Calculated properties

the Sn$_{2}$Cu$_{4}$Sr (101) surface (I4/mcm) (slab thickness = 8.4 Å) was studied in rev-vdW-DF2, where its density of states within about 0.2 eV of the Fermi level equals 0.408 states/eV per atom.

Co$_{3}$Fe$_{3}$Mn (Fmm2) was studied in DFT-PBEsol, where its density of states within about 0.4 eV of the Fermi level equals 1.192 states/eV per atom, its spin polarisation near the Fermi level equals -20.49 %, its shear modulus (Hill average) equals 93.73 GPa, its Young's modulus (Hill average) equals 245.4 GPa, its largest spin moment on one atom equals 2.551 μB and its Poisson's ratio (Hill average) equals 0.309.

Cl on the O site (ClO) in RuLaBa$_{2}$O$_{6}$ (R$\bar{3}$) (1-in-18 replacement) was studied in DFT-PBEsol (remark: not the ground state), where its substitution energy equals 1.20 eV.

Within HISS, the ZnLa$_{2}$Mg (110) surface (P4/mmm) (slab thickness = 8.0 Å) (remark: doubtful: it includes the strain energy of another functional's geometry) is found to have a surface energy of 0.85 J/m².

A sheet of ZrTiSe2Te2 was studied in DFT (r2SCAN), where its density of states within about 0.4 eV of the Fermi level equals 0.304 states/eV per atom.

Within PBEsol+SOC, AmCl$_{3}$ (P6$_{3}$/m) (remark: doubtful) is found to have a density of states within about 0.4 eV of the Fermi level of 1.229 states/eV per atom.

Mn on the Ti site (MnTi) in TiInTl$_{2}$Cl$_{6}$ (R$\bar{3}$) (1-in-4 replacement) was studied in DFT (r2SCAN), where its net spin moment of the cell equals 7 μB and its largest spin moment on one atom equals 4.538 μB.

Within hybrid DFT (HSE06), a neutral Co interstitial in Ti5Co2 (C2/c) (28-atom cell, Co-rich) (remark: doubtful: it includes the strain energy of another functional's geometry) is found to have a formation energy of 0.60 eV.

Within hybrid DFT (HSE06), the (010) surface of BaVS3 (Cmc21) (5.7 Å film) is found to have a largest spin moment on one atom of 1.175 μB.

CuPt$_{5}$Co$_{4}$ (P4/mmm) was studied in DFT (r2SCAN), where its net magnetic moment equals 1.00 μB per atom.

Within optB88-vdW, Ba substituting for Sr in SrMg4Ge3 (P4/mmm) (1 in 4) is found to have a density of states within about 0.4 eV of the Fermi level of 0.154 states/eV per atom.

Within HISS, RuTa$_{8}$ (I4/mmm) is found to have a computed band gap of 0.00 eV.

the AcNaPo$_{2}$ (11$\bar{2}$0) surface (R$\bar{3}$m) (slab thickness = 12.0 Å) was studied in DFT (r2SCAN), where its surface energy equals 0.56 J/m².

Ti on the Nb site (TiNb) in NbHf$_{2}$Sb (P4/mmm) (1-in-8 replacement) was studied in r²SCAN+SOC, where its density of states within about 0.4 eV of the Fermi level equals 0.667 states/eV per atom.

Within DFT (LDA), a neutral Cr-on-In antisite defect (CrIn) in a sheet of CrInS$_{3}$ (supercell of 20 atoms) is found to have a net spin moment of the cell of 15 μB and a largest spin moment on one atom of 3.281 μB.

the GaOsNbMg (110) surface (F$\bar{4}$3m) (slab thickness = 15.5 Å) was studied in DFT (r2SCAN), where its work function equals 4.22 eV.